First-principles data

When tetragonal HfSbBi (P4/nmm, tetragonal) is calculated with PBEsol, the density of states within about 0.4 eV of the Fermi level is 0.347 states/eV per atom and the highest zone-centre vibration of the computed cell is 172.1 cm⁻¹. When CsKNaAs (P-3m1) is calculated with PBEsol, the formation energy is -0.36 eV/atom. We ran PBEsol on tetragonal NbW2Pd3 (P4/mmm, tetragonal) and found that its bulk modulus is 256 GPa. When orthorhombic K3AgO2 (Ibam, orthorhombic) is calculated with HISS+SOC, the calculated smallest direct gap is 3.650 eV. When Ta4Co3 (P6/mmm) is calculated with EAM (force field), the volume is 15.0 Å³/atom. We ran GFN1-xTB (tight binding) on tetragonal Ga2AsP (P-4m2, tetragonal) (4:4 superlattice) and found that its volume is 23.2 Å³/atom. When MgTe (F-43m) (+4.5% shear strain between [001] and [110]) is calculated with PBEsol, the mean electronic relative permittivity is 5.666 and the long-wavelength refractive index (mean over directions) is 2.380. When Zn5S2SeTe2 (R3m) is calculated with PBEsol, the elastic constant C13 is 36.45 GPa, the elastic constant C33 is 117.2 GPa, the elastic constant C44 is 23.13 GPa, the Poisson's ratio (Hill average) is 0.304, the longitudinal speed of sound in a polycrystal is 4.340 km/s and the transverse speed of sound in a polycrystal is 2.305 km/s. We ran PBE0-1/3 on hcp Ar (P63/mmc) (at 2 GPa) and found that its calculated smallest direct gap is 12.16 eV. When Ar (fcc, Fm-3m) at ambient pressure is measured, the band gap is 14.2 eV. When rhombohedral In3AlAs4 (R3m, rhombohedral) is calculated with MS-PBEl, the volume is 27.5 Å³/atom. We ran HSE06+D3(BJ) on Zr2SSeTe2 (P3m1) (+1.6% uniaxial strain along [11-20]) and found that its calculated band gap is 0.00 eV. When Sc2ZrPt3 (Immm) is calculated with HSE06, the formation energy is -1.33 eV/atom. When monoclinic Cu2HgSiSTe2Se (Cm, monoclinic) ([001], [010] shear strain component = +1.2%) is calculated with PBEsol (remark: without LO-TO splitting), the highest zone-center phonon is 440 cm-1. When tetragonal Cu3GeS4 (I-42m, tetragonal) (with the lattice vectors of Ag3GeS4) is calculated with PBEsol, the resistivity from phonons at 300 K (in the basal plane) is 62.54 μΩ cm, the resistivity from phonons at 300 K (along c) is 69.11 μΩ cm, the electron-phonon coupling constant λ is 0.383 and the electrons' mean free path at 300 K is 4.313 nm. When monoclinic Sn2Si3C3 (Pm, monoclinic) (+1% (100) biaxial strain) is calculated with PBEsol (remark: without LO-TO splitting), the highest zone-center phonon is 1021 cm-1. When tetragonal CsInF2Cl2 (P4/mmm, tetragonal) is calculated with mBJ, the onset of strong absorption (10 per μm) is 7.114 eV, the reflectance at 589 nm is 4.276 %, the refractive index at 589 nm is 1.521, the extinction coefficient at 589 nm is 0.000, the refractive index at 193 nm is 1.759 and the extinction coefficient at 193 nm is 0.068. When orthorhombic Hg2Mg2STe2Se (Amm2, orthorhombic) (with the lattice vectors of Cd2Mg2STe2Se) is calculated with r²SCAN, the lowest optical phonon at the zone centre (negative if imaginary) is 20.05 cm⁻¹. We ran r²SCAN on monoclinic zinc tantalate (C2/m, monoclinic) (remark: without LO-TO splitting) and found that its highest zone-center phonon is 875 cm-1. We ran r²SCAN on tetragonal AuGaS2 (P4_2/m, tetragonal) and found that its formation energy is -0.52 eV/atom. We ran r²SCAN on A15 niobium-tin (Pm-3n, cubic) (ε = +1.6% along [001], all other strain components zero) and found that its mean distance to the nearest neighbour is 2.711 Å, its shortest distance from Nb to its first shell of neighbours is 2.587 Å and its longest distance from Nb to its first shell of neighbours is 3.309 Å. When hexagonal Na2SeS (P6_3mc, hexagonal) is calculated with PBEsol, the formation energy is -0.82 eV/atom. When YLi4Ag (F-43m) is calculated with r²SCAN, the formation energy is 0.03 eV/atom. We ran r²SCAN on NbRhSn (F-43m) and found that its shear modulus (Hill average) is 70.48 GPa, its Young's modulus (Hill average) is 185.8 GPa, its elastic constant C11 is 258.8 GPa, its elastic constant C12 is 126.0 GPa and its elastic constant C44 is 73.38 GPa. When cubic HfTaMo2 (Fm-3m, cubic) is calculated with PBEsol (remark: without LO-TO splitting), the highest zone-center phonon is 206 cm-1.